Simulation summary

We ran DFT (r2SCAN) on the (010) Y6ZnSe5 surface (#12) (12.1 Å film) and found that its mean distance to the nearest neighbour is 2.809 Å, its distance between the film's outermost nuclei is 10.40 Å and its shortest distance between two atoms is 2.683 Å.

When a Cu atom occupying a Fe lattice site in Rb2FeSe2O6 (#166) (1 in 4) is calculated with DFT (r2SCAN), the net spin moment of the cell is 13 μB and the largest spin moment on one atom is 3.732 μB.